{"formula": "diamond cubic Si", "case": "substitutional Tc atom, charge 0, spin 1/2, about D2d symmetry, nucleus: Si with 4 Si at 2.35 to 2.36 Å, 3.86 Å from the atom with the most spin, mean of 4 alike", "xc": "DD-PBE0 on HSE06 geometries", "atomic spin population (Voronoi partitioning) [electrons]": 0.023}
{"formula": "3C-SiC", "sg": "F-43m", "case": "F on C's site, 3C polytype, charge +2, spin 1/2, about C3v symmetry, nucleus: C with 4 Si at 1.87 to 1.89 Å, 4.53 Å from the atom with the most spin, mean of 6 alike", "xc": "r²SCAN on HSE06 geometries", "remark": "probably depends on the cell's size", "atomic spin population (Voronoi partitioning) [electrons]": 0.004}